Task: estimate the PBEsol result for chalcopyrite magnesium silicon diphosphide (-1.6% uniaxial deformation along [001]).
Answer: mean transverse normal strain 0.589 %